Relaxed structures from a DFT study of these cases:
- the etch step (*Si)2SiCl2 + F(g) → (*Si)SiCl2F + *Si• (F• breaking the Si-Si back bond; once the site has reacted with 1 Cl2) on Si(111), with one Cl on each top Si atom
- the etch step F(g) → F (on its neighbour Si), with the surface's Si-Si parted (the first reaction of F• near the Si-Si back bond of (*Si)2SiCl2; once the site has reacted with 1 Cl2) on Si(111), with one Cl on each top Si atom

They can include metastable forms and reference structures, such as a clean host or a free molecule. Learned potentials proposed many of the starting structures, and made any amorphous part.

A slab (Cl11FH9Si54, net moment 1 μB), relaxed in r2SCAN+rVV10 with the first 27 atoms held:
75
Lattice="11.531 0 0 -5.7655 9.9861 0 0 0 27.5" pbc="T T F"
H 1.921 1.11 6
H 5.765 1.11 6
H 9.609 1.11 6
H 0 4.439 6
H 3.843 4.439 6
H 7.687 4.439 6
H -1.922 7.767 6
H 1.921 7.767 6
H 5.765 7.767 6
Si 1.922 1.11 7.495
Si 5.765 1.11 7.495
Si 9.609 1.11 7.495
Si 0 4.438 7.495
Si 3.844 4.438 7.495
Si 7.687 4.438 7.495
Si -1.922 7.767 7.495
Si 1.922 7.767 7.495
Si 5.766 7.767 7.495
Si 0 0 8.28
Si 3.844 0 8.28
Si 7.687 0 8.28
Si -1.922 3.329 8.28
Si 1.922 3.329 8.28
Si 5.766 3.329 8.28
Si -3.844 6.657 8.28
Si 0 6.657 8.28
Si 3.844 6.657 8.28
Si -3.726 6.727 10.531
Si 3.845 0.043 10.649
Si 5.745 3.345 10.646
Si 9.587 3.3 10.633
Si 0.032 6.636 10.649
Si 3.842 6.628 10.645
Si 1.897 9.969 10.631
Si 5.731 9.982 10.632
Si 1.9 3.321 10.665
Si 5.929 5.642 11.234
Si 7.648 2.201 11.415
Si -1.912 5.531 11.362
Si 3.814 8.847 11.414
Si -3.848 8.897 11.357
Si -0.024 8.863 11.43
Si -0.025 2.203 11.457
Si 3.808 2.232 11.552
Si 1.906 5.51 11.557
Cl 4.309 4.735 13.256
Si 6.11 5.739 13.566
Si -2.05 5.526 13.686
Si -3.918 8.781 13.681
Si -0.132 2.142 13.827
Si 7.568 2.158 13.773
Si -0.061 8.824 13.792
Si 3.728 8.779 13.769
Si 3.611 2.107 14.013
Si 1.692 5.412 14.012
Si -2 7.719 14.521
Si 5.701 7.784 14.547
Si 1.733 0.895 14.579
Si 9.472 1.012 14.557
Si 5.644 1.058 14.601
Si -0.287 4.377 14.581
Si 7.666 4.36 14.554
Si 1.825 7.671 14.634
Si 3.047 3.988 15.42
Cl 4.652 4.938 16.282
Cl 1.717 0.489 16.591
Cl 9.485 1.044 16.607
Cl 7.688 4.36 16.601
Cl -0.641 4.574 16.594
Cl -1.976 7.736 16.574
Cl 5.735 7.806 16.595
Cl 5.536 1.161 16.677
Cl 1.862 7.802 16.678
Cl 2.16 3.462 17.191
F 6.897 0.447 18.262

A slab (Cl11FH9Si54, net moment 1 μB), relaxed in r2SCAN+rVV10 with the first 27 atoms held:
75
Lattice="11.531 0 0 -5.7655 9.9861 0 0 0 27.5" pbc="T T F"
H 1.921 1.11 6
H 5.765 1.11 6
H 9.609 1.11 6
H 0 4.439 6
H 3.843 4.439 6
H 7.687 4.439 6
H -1.922 7.767 6
H 1.921 7.767 6
H 5.765 7.767 6
Si 1.922 1.11 7.495
Si 5.765 1.11 7.495
Si 9.609 1.11 7.495
Si 0 4.438 7.495
Si 3.844 4.438 7.495
Si 7.687 4.438 7.495
Si -1.922 7.767 7.495
Si 1.922 7.767 7.495
Si 5.766 7.767 7.495
Si 0 0 8.28
Si 3.844 0 8.28
Si 7.687 0 8.28
Si -1.922 3.329 8.28
Si 1.922 3.329 8.28
Si 5.766 3.329 8.28
Si -3.844 6.657 8.28
Si 0 6.657 8.28
Si 3.844 6.657 8.28
Si -3.726 6.726 10.53
Si 3.845 0.043 10.649
Si 5.741 3.344 10.647
Si 9.586 3.297 10.634
Si 0.036 6.632 10.647
Si 3.842 6.628 10.645
Si 1.898 9.97 10.631
Si 5.731 9.982 10.632
Si 1.902 3.319 10.665
Si 5.928 5.642 11.231
Si 7.643 2.202 11.422
Si -1.91 5.531 11.357
Si 3.813 8.847 11.415
Si -3.848 8.897 11.356
Si -0.023 8.86 11.426
Si -0.026 2.204 11.46
Si 3.805 2.232 11.558
Si 1.909 5.508 11.56
Cl 4.316 4.727 13.26
Si 6.112 5.742 13.561
Si -2.041 5.528 13.678
Si -3.916 8.785 13.68
Si -0.133 2.142 13.831
Si 7.566 2.162 13.783
Si -0.052 8.829 13.785
Si 3.733 8.784 13.771
Si 3.618 2.108 14.017
Si 1.702 5.41 14.018
Si -1.995 7.724 14.513
Si 5.704 7.785 14.547
Si 1.736 0.899 14.578
Si 9.469 1.015 14.565
Si 5.634 1.061 14.619
Si -0.281 4.38 14.581
Si 7.672 4.372 14.555
Si 1.828 7.673 14.633
Si 3.052 3.984 15.431
Cl 4.671 4.91 16.289
Cl 1.728 0.486 16.59
Cl 9.486 1.042 16.615
Cl 7.701 4.393 16.591
Cl -0.635 4.575 16.593
Cl -1.979 7.728 16.566
Cl 5.734 7.801 16.595
Cl 5.641 0.972 16.693
Cl 1.875 7.783 16.686
Cl 2.161 3.461 17.2
F 6.929 1.926 18.272

A slab (Cl11FH9Si54), relaxed in r2SCAN+rVV10 with the first 27 atoms held:
75
Lattice="11.531 0 0 -5.7655 9.9861 0 0 0 27.5" pbc="T T F"
H 1.922 1.11 6
H 5.765 1.11 6
H 9.609 1.11 6
H 0 4.438 6
H 3.843 4.438 6
H 7.687 4.438 6
H -1.922 7.767 6
H 1.922 7.767 6
H 5.765 7.767 6
Si 1.922 1.11 7.495
Si 5.766 1.11 7.495
Si 9.609 1.11 7.495
Si 0 4.438 7.495
Si 3.844 4.438 7.495
Si 7.687 4.438 7.495
Si -1.922 7.767 7.495
Si 1.922 7.767 7.495
Si 5.766 7.767 7.495
Si 0 0 8.28
Si 3.844 0 8.28
Si 7.687 0 8.28
Si -1.922 3.329 8.28
Si 1.922 3.329 8.28
Si 5.766 3.329 8.28
Si -3.844 6.658 8.28
Si 0 6.658 8.28
Si 3.844 6.658 8.28
Si 7.68 0.013 10.621
Si 11.525 0.007 10.618
Si -1.921 3.325 10.626
Si 5.75 3.334 10.638
Si -3.823 6.658 10.588
Si -1.928 9.943 10.584
Si 1.92 3.37 10.667
Si 0.069 6.628 10.674
Si 3.818 6.645 10.668
Si 3.819 2.152 11.325
Si 0.009 2.219 11.41
Si 7.678 2.23 11.408
Si -1.908 5.555 11.364
Si 5.801 5.586 11.369
Si -3.853 8.863 11.364
Si -0.003 8.873 11.381
Si 3.836 8.885 11.386
Si 1.963 5.538 11.691
Si 3.766 1.942 13.631
Si -1.979 5.587 13.691
Si 5.928 5.736 13.69
Si -3.884 8.88 13.698
Si -0.082 8.93 13.718
Si 3.782 8.949 13.723
Si -0.031 2.261 13.76
Si 7.629 2.261 13.763
Cl 4.218 4.136 13.944
Si 1.811 5.687 14.285
Si 5.721 1.121 14.53
Si 9.566 1.17 14.53
Si 7.684 4.48 14.532
Si -1.969 7.783 14.506
Si 5.693 7.874 14.527
Si 1.834 1.072 14.552
Si -0.155 4.459 14.569
Si 1.832 7.974 14.577
F 2.416 3.403 16.38
Si 2.688 4.968 16.488
Cl 1.9 0.726 16.57
Cl 9.602 1.138 16.588
Cl 5.592 1.296 16.576
Cl -0.572 4.222 16.569
Cl 7.713 4.481 16.587
Cl -1.879 7.716 16.563
Cl 5.767 8.011 16.568
Cl 1.848 8.407 16.592
Cl 4.654 5.068 16.991
Cl 1.773 5.599 18.203

A slab (Cl11FH9Si54, net moment 1 μB), relaxed in r2SCAN+rVV10 with the first 27 atoms held:
75
Lattice="11.531 0 0 -5.7655 9.9861 0 0 0 27.5" pbc="T T F"
H 1.921 1.11 6
H 5.765 1.11 6
H 9.609 1.11 6
H 0 4.439 6
H 3.843 4.439 6
H 7.687 4.439 6
H -1.922 7.767 6
H 1.921 7.767 6
H 5.765 7.767 6
Si 1.922 1.11 7.495
Si 5.765 1.11 7.495
Si 9.609 1.11 7.495
Si 0 4.438 7.495
Si 3.844 4.438 7.495
Si 7.687 4.438 7.495
Si -1.922 7.767 7.495
Si 1.922 7.767 7.495
Si 5.766 7.767 7.495
Si 0 0 8.28
Si 3.844 0 8.28
Si 7.687 0 8.28
Si -1.922 3.329 8.28
Si 1.922 3.329 8.28
Si 5.766 3.329 8.28
Si -3.844 6.657 8.28
Si 0 6.657 8.28
Si 3.844 6.657 8.28
Si 0 -0.001 10.628
Si -1.915 3.316 10.619
Si 3.836 6.639 10.639
Si -3.847 6.663 10.592
Si -0.061 6.677 10.579
Si 1.93 9.972 10.622
Si 3.847 0.07 10.672
Si 1.957 3.309 10.667
Si 5.742 3.307 10.667
Si 1.835 5.567 11.309
Si 0.01 2.222 11.414
Si 7.695 2.205 11.39
Si -1.948 5.539 11.373
Si 5.802 5.546 11.389
Si -3.831 8.874 11.369
Si -0.007 8.876 11.38
Si 3.849 8.859 11.411
Si 3.86 2.251 11.688
Si 1.654 5.641 13.619
Si 7.742 2.134 13.729
Si -1.911 5.502 13.708
Si 6.085 5.611 13.691
Si -3.835 8.805 13.699
Si 0.003 8.787 13.718
Si 0.046 2.177 13.767
Si 3.863 8.808 13.765
Cl 3.619 4.856 13.923
Si 3.93 2.06 14.283
Si 9.665 1.043 14.532
Si 7.788 4.325 14.538
Si -1.926 7.712 14.509
Si 1.914 7.74 14.53
Si 5.804 7.733 14.544
Si 5.92 0.932 14.581
Si 1.889 0.966 14.574
Si -0.055 4.389 14.556
F 2.234 3.694 16.383
Si 3.741 3.185 16.481
Cl 1.493 0.72 16.578
Cl 6.3 0.713 16.594
Cl 9.656 1.082 16.59
Cl 7.895 4.302 16.585
Cl -0.335 4.613 16.575
Cl 2.001 7.517 16.573
Cl -1.933 7.824 16.566
Cl 5.823 7.787 16.598
Cl 4.776 4.869 16.944
Cl 3.864 2.105 18.212
